First-principles data

At the HSE06 hybrid DFT level, ZrAg2MgSe4 in I-42m shows a calculated electronic band gap of 2.4 eV.
At the DFT (PBEsol) level, ordered In0.4Al0.6N in R3m (under biaxial strain of +2% in the (0001) plane, other dimensions fixed) (remark: doubtful) shows an average high-frequency dielectric constant of 6.193 and a long-wavelength index of refraction (isotropic average) of 2.489.